Computed values

According to r2SCAN + harmonic transition-state theory, a regular Si-O bond near the interface of nitrided SiO2 on Si(001) (0.9 Å into the amorphous SiO2 from interface 1, total charge 0, reaction: among the atoms of Si-O + HF, a step that breaks F-H and forms Si-F and O-H) (remark: one path at one site in one model; a more direct path may be much lower; only H's modes are counted, with one too many at the saddle; no tunnelling; not checked against measurements) has a KIE (kH/kD) of the forward reaction at 125 °C of 1.0, a KIE (kH/kD) of the forward reaction at 400 °C of 1.0, a reverse H/D kinetic isotope effect at 125 °C of 1.1 and a reverse H/D kinetic isotope effect at 400 °C of 1.0.
According to r2SCAN + harmonic transition-state theory, a regular Si-O bond near the interface of amorphous La2O3 on amorphous SiO2 (2.7 Å into the amorphous SiO2 from interface 1, total charge 0, reaction: Si-O + HCl → Si-Cl + H-O) (remark: one path at one site in one model; only H's modes are counted; no tunnelling; not checked against measurements) has a KIE (kH/kD) of the forward reaction at 125 °C of 1.9, a KIE (kH/kD) of the forward reaction at 400 °C of 1.7, a reverse H/D kinetic isotope effect at 125 °C of 3.2 and a reverse H/D kinetic isotope effect at 400 °C of 2.2.
At the r2SCAN + harmonic transition-state theory level, a Ge DB (Ge_2Si back-bonded) near SiO2/relaxed Si0.25Ge0.75(001) (0.5 Å into the Si0.25Ge0.75 from interface 2, total charge 0, reaction: Ge-H → bare Ge + H on a nearby anion) (remark: one path at one site in one model; only H's modes are counted; no tunnelling; the same calculation in HSE06 missed its lab check) shows a KIE (kH/kD) of the forward reaction at 125 °C of 2.3, a KIE (kH/kD) of the forward reaction at 400 °C of 1.8, a reverse H/D kinetic isotope effect at 125 °C of 5.3 and a reverse H/D kinetic isotope effect at 400 °C of 2.9.
At the r2SCAN + harmonic transition-state theory level, DB_As (back bonds to two Ga) near the interface between Al2O3 and (001)-oriented GaAs with As termination (0.7 Å into the GaAs from interface 1, the upper As-terminated (001) face of GaAs against Al2O3, total charge 0, reaction: among the atoms of As-H + H2O, a step that breaks As-H and O-H and forms As-As, Al-O and H-H) (remark: one path at one site in one model; a more direct path may be much lower; only H's modes are counted; no tunnelling; not checked against measurements) shows a KIE (kH/kD) of the forward reaction at 125 °C of 3.9, a KIE (kH/kD) of the forward reaction at 400 °C of 2.4, a reverse H/D kinetic isotope effect at 125 °C of 2.4 and a reverse H/D kinetic isotope effect at 400 °C of 2.2.
According to r2SCAN + harmonic transition-state theory, an intact Si-O bond near the HfSiO4/Si interface on the (001) face (0.1 Å into the Si from interface 1, the upper (001) face of Si against HfSiO4, total charge 0, reaction: Si-O + H2 → Si-H + H-O) (remark: one path at one site in one model; only H's modes are counted; no tunnelling; not checked against measurements) has a KIE (kH/kD) of the forward reaction at 125 °C of 1.5, a KIE (kH/kD) of the forward reaction at 400 °C of 1.6, a reverse H/D kinetic isotope effect at 125 °C of 3.0 and a reverse H/D kinetic isotope effect at 400 °C of 2.0.
At the r2SCAN+rVV10 + harmonic transition-state theory level, an O vacancy near the interface of a-Al2O3 on ML WSe2 (1.7 Å into the amorphous Al2O3 from interface 1, total charge +2, reaction: H in the O vacancy + H on a nearby anion → the vacancy + H2) (remark: one path at one site in one model; may include a change elsewhere in the stack; a higher saddle may be missing; an end point may not be fully relaxed; more than one step, with one saddle converged; the reactants have a lower arrangement; only H's modes are counted, with one too many at the saddle; no tunnelling; not checked against measurements) shows a KIE (kH/kD) of the forward reaction at 125 °C of 0.8 and a KIE (kH/kD) of the forward reaction at 400 °C of 0.9.
According to r2SCAN + harmonic transition-state theory, Ge dangling bond with two Ge and one O back bonds near the Ge(001)/GeO2 interface (0.9 Å into the Ge from interface 1, total charge -1, reaction: Ge-H → H in one of that atom's back bonds) (remark: one path at one site in one model; a carrier stays in the bands, so the reacting atoms have another charge; only H's modes are counted; no tunnelling; not checked against measurements) has a KIE (kH/kD) of the forward reaction at 125 °C of 1.8, a KIE (kH/kD) of the forward reaction at 400 °C of 1.6, a reverse H/D kinetic isotope effect at 125 °C of 1.3 and a reverse H/D kinetic isotope effect at 400 °C of 1.4.
According to r2SCAN + harmonic transition-state theory, an In dangling bond (backed by two P and one O) near the interface of Al2O3 on In-terminated InP(001) (0.4 Å into the InP from interface 2, the lower cation-terminated (001) face of InP against Al2O3, total charge 0, reaction: In-H + H2O → In-OH + H2) (remark: one path at one site in one model; an end point may not be fully relaxed; the path dips below its start; only H's modes are counted; no tunnelling; not checked against measurements) has a KIE (kH/kD) of the forward reaction at 125 °C of 2.7 and a KIE (kH/kD) of the forward reaction at 400 °C of 1.9.